Computed values

According to r2SCAN+rVV10, Cr(acac)3 adsorbed on α-cristobalite SiO2(101) with 4.9 single silanols per nm² (coverage 0.61 per nm², intact) has a deformation energy of the surface of 0.29 eV, a deformation energy of the adsorbate of 0.11 eV, an interaction energy of the deformed adsorbate and surface of -1.87 eV and a nonlocal dispersion term of the adsorption energy of -0.65 eV.